DFT results

Q: What does DFT-LDA give for the (001) facet of alpha-sodium metathioantimonite (14.2 Å thin film)?
A: The CBM depth below vacuum is 4.2 eV.

Q: What does DFT (r2SCAN) give for a (101̄0) surface slab of triberyllium dinitride (about 7 Å thick, with zinc in place of the outermost beryllium)?
A: The CBM depth below vacuum is 2.5 eV.

Task: estimate the DFT (r2SCAN) result for the (11-20) surface of TlCrOsO6 (P312) (5.1 Å film).
Answer: CBM depth below vacuum 4.8 eV

Q: What does r²SCAN+SOC give for the (11-20) surface of HgBiAs (P3m1) (6.1 Å film)?
A: The CBM depth below vacuum is 3.9 eV.